compound  system  theory  theoretical min. direct gap [eV]  experiment
cubic BaTiO3  -  PBEsol0  3.864  band gap = 3.41 eV (thermal gap from high-temperature equilibrium conductivity (above 600 C), conductivity minimum vs PO2)
antifluorite K2Te  at a pressure of 2 GPa  hybrid DFT (HSE06)  3.205  -